Computed values

Task: estimate the r²SCAN result for GaAl2 (I4/mmm).
Answer: ρ_calc 4.08 g/cm3 and density of states at the Fermi level 0.368 per eV per atom

Task: estimate the r2SCAN+D4 result for Ta₂O₄(TeO₃) (C2).
Answer: ρ_calc 7.56 g/cm3 and energy relative to competing phases 65 meV per atom

Q: What does r²SCAN give for PtCu (P6₃/mmc)?
A: The ρ_calc is 15.75 g/cm3 and the density of states at the Fermi level is 0.39 per eV per atom.
Measurements on PtCu (rhombohedral mineral, R-3m) find a density of 15.63 g/cm³ (calculated from X-ray cell).

Q: What does r²SCAN give for MgZnMo₃N₅ (P3m1)?
A: The ρ_calc is 7.58 g/cm3, the energy relative to competing phases is 52 meV per atom, the cohesion energy is 5.07 eV/atom and the density of states at the Fermi level is 0.19 per eV per atom.

Q: What does r²SCAN give for Ta₂O₃F₄ (P4/mbm)?
A: The ρ_calc is 6.93 g/cm3 and the cohesion energy is 6.37 eV/atom.

Q: What does r²SCAN give for Tc₆RuRh (Pmm2)?
A: The ρ_calc is 11.72 g/cm3, the cohesion energy is 6.24 eV/atom and the density of states at the Fermi level is 0.855 per eV per atom.

Task: estimate the r²SCAN result for SrCd₂Bi₂ (P-3m1).
Answer: ρ_calc 7.41 g/cm3, energy relative to competing phases -33 meV per atom, cohesion energy 2.20 eV/atom and density of states at the Fermi level 0.03 per eV per atom

Task: estimate the r²SCAN result for Mn₂Be₃B (P6₃/mmc).
Answer: ρ_calc 4.90 g/cm3, energy relative to competing phases 51 meV per atom, cohesion energy 4.25 eV/atom and density of states at the Fermi level 0.33 per eV per atom

Task: estimate the r²SCAN result for K₂Na₃(CN₂)₂(N₃) (C2/m).
Answer: ρ_calc 2.12 g/cm3, energy relative to competing phases 51 meV per atom and cohesion energy 4.26 eV/atom

Q: What does r²SCAN give for LiZrRuGe (F-43m)?
A: The ρ_calc is 7.46 g/cm3, the energy relative to competing phases is 165 meV per atom, the cohesion energy is 4.87 eV/atom and the density of states at the Fermi level is 1.11 per eV per atom.

Task: estimate the r2SCAN+rVV10 result for K2NaPtGe4 (Pmmn).
Answer: ρ_calc 4.63 g/cm3, energy relative to competing phases 54 meV per atom, cohesion energy 3.45 eV/atom and density of states at the Fermi level 0.28 per eV per atom

Task: estimate the r2SCAN+rVV10 result for BiCdSe₂I (C2/m).
Answer: ρ_calc 6.91 g/cm3, energy relative to competing phases 3 meV per atom and cohesion energy 2.73 eV/atom

Q: What does r²SCAN give for PrH₂F (I4/mmm)?
A: The ρ_calc is 6.18 g/cm3 and the energy relative to competing phases is 182 meV per atom.

Q: What does r2SCAN+rVV10 give for MgPd₂In₂ (P-3m1)?
A: The ρ_calc is 8.13 g/cm3, the energy relative to competing phases is -15 meV per atom, the cohesion energy is 3.81 eV/atom and the density of states at the Fermi level is 0.32 per eV per atom.

Q: What does r²SCAN give for cubic RbCdF₃?
A: The ρ_calc is 4.92 g/cm3, the energy relative to competing phases is -13 meV per atom and the cohesion energy is 3.60 eV/atom.
When RbCdF3 (Pm-3m) is measured, the density is 4.971 g/cm³ (perovskite (cubic), 298 K, X-ray).

Q: What does r²SCAN give for ScTa₂C₃ (P-3m1)?
A: The ρ_calc is 10.67 g/cm3, the energy relative to competing phases is 21 meV per atom, the cohesion energy is 7.94 eV/atom and the density of states at the Fermi level is 0.24 per eV per atom.